Formula & Space group & Functional & Calculated minimum vertical band gap [eV] \\
\hline
AgH4AsO4 & P2/m & vdW-DF2 & 1.306 \\